DFT results

- Sr₃Mn₂TiO₉ (space group P3̄m1), at 600 kelvin: r2SCAN+U wavenumber below which vibrational modes carry 50% of the heat current 108 1/cm, wavenumber below which vibrational modes carry 90% of the heat current 370 1/cm